K<sub>2</sub>LiO<sub>4</sub>V (space group C2/m) by HSE06 hybrid DFT => calculated least direct gap 5.70 eV, calculated band gap with spin-orbit coupling 5.65 eV
Rh<sub>12</sub>Sc<sub>3</sub>Ta (space group P4/mmm) by r2SCAN meta-GGA => nearest neighbours (Rh–Rh) 2.70 Å, nearest neighbours (Ta–Rh) 2.70 Å, nearest neighbours (Sc–Rh) 2.75 Å
Cr<sub>2</sub>Na<sub>3</sub>Se<sub>6</sub>U (space group C2/m) by r2SCAN meta-GGA => sizes of spin moments (with spin-orbit coupling, Cr) 3.25 μB, sizes of spin moments (with spin-orbit coupling, U) 2.13 μB, net spin moment (with spin-orbit coupling) 8.89 μB per formula unit
Mg3RhGa (space group Pmmn) by r2SCAN meta-GGA => reflectance (450 nm) 56 %, reflectance (550 nm) 56 %, reflectance (633 nm) 58 %, reflectance (650 nm) 58 %
Rb2AgCl2F2 (space group I4/mmm) by r2SCAN meta-GGA => net moment 0.14 μB per atom
As<sub>2</sub>HgK<sub>2</sub>Na<sub>2</sub> (space group R-3m) by r2SCAN+rVV10 shifted to the HSE06 gap => refractive index at long wavelengths 2.41, electronic permittivity 5.79, refractive index at 589 nm 2.92, birefringence at long wavelengths 0.709, birefringence at 589 nm 1.091, onset of direct absorption at 1 per μm 1.83 eV
NbTaTiZr (space group F-43m) by r2SCAN meta-GGA => reflectance (450 nm) 46 %, reflectance (550 nm) 44 %, reflectance (633 nm) 52 %, reflectance (650 nm) 55 %
Cl<sub>2</sub>IY (space group C2/m) by r2SCAN+rVV10 shifted to the HSE06 gap => refractive index at 589 nm (at 38° from c) 1.84, refractive index at 589 nm (at 50° from a) 1.94, refractive index at 589 nm (along b) 1.95
Y5PdIn4 (space group P4/mmm) by r2SCAN meta-GGA => mean Bader charge (Y) 1.45 e, mean Bader charge (Pd) -1.78 e, mean Bader charge (In) -1.37 e
Au<sub>4</sub>GaMg<sub>2</sub>Sn (space group R-3m) by r2SCAN meta-GGA => resistivity times mean free path along worst axis 13.9 ×10⁻¹⁶ Ω m²
Au<sub>2</sub>Pd<sub>5</sub>Pt<sub>2</sub> (space group P-1) by r2SCAN meta-GGA => volume 15.6 Å³ per atom
CoCu<sub>2</sub>Ni<sub>3</sub> (space group P-3m1) by r2SCAN meta-GGA => electrons per atom (filled shells, Co 3d) 7.7, band centre from the Fermi level (filled shells, Co 3d) -3.10 eV, electrons per atom (filled shells, Ni 3d) 8.8, band centre from the Fermi level (filled shells, Ni 3d) -2.19 eV, electrons per atom (filled shells, Cu 3d) 9.8, band centre from the Fermi level (filled shells, Cu 3d) -3.09 eV